Calculations on monoclinic Mg5TaO6 (C2/m, #12) with r2SCAN (remark: doubtful: a missing or small moment may come from starting with too little spin, or none) yield a volume of 10 Å3/atom.
With MACE-MPA-0+D3(BJ) (machine-learned potential), we obtain for In4Se5S3 (Cm) (Cm order with 52% unlike pairs) a volume of 24 Å3/atom.